Calculated properties

ordered K2.5Li2.5Sb (space group P-3m1) by DFT (PBEsol) => phonon-limited resistivity at 300 K along the best direction 11.97 μΩ cm, ratio of the highest to the lowest resistivity by direction 5.55, phonon-limited resistivity at 77 K by Ziman's formula 3.62 μΩ cm, rise of the phonon-limited resistivity with temperature at 300 K 0.345 % per K, Drude lifetime of the electrons at 300 K 38.4 fs, plasma energy in PBEsol 2.78 eV
TlPb2Bi (space group P4/mmm) by PBEsol, at 300 K with vibrations => volume at 300 K with vibrations by PBEsol 30.77 Å³ per atom
LiZr2PTe2 (space group R-3m) by linear response in PBEsol => electron-phonon coupling λ 0.35
Cs2NaLuCl6 double perovskite (space group Fm-3m) by DFT (r2SCAN) => density 3.71 g/cm³, cohesive energy 3.91 eV/atom
Rb3(N3)Br2 (space group C2/m) by DFT (r2SCAN) => change of the mean refractive index with pressure 26.84 10⁻³ per GPa, largest stress-optic coefficient 51.28 per TPa, largest acousto-optic figure of merit for longitudinal sound 22.17 10⁻¹⁵ s³/kg, largest Brillouin figure n⁷p²/ρv 332.1 10⁻⁹ m² s/kg
NaCaAs (space group Pnma) by r2SCAN+rVV10 => volume 24.1 Å³/atom
K2TiCl6 (potassium hexachlorotitanate) (space group I4/m) by hybrid DFT (HSE06) => band gap by HSE06 3.47 eV
LiSrBr3 (space group Cmcm) by DFT (r2SCAN) => formation energy -2.14 eV/atom